Simulation summary

Sr2UVO6 [P21/c]
functional: r²SCAN+U
energy of formation: -3.25 eV per atom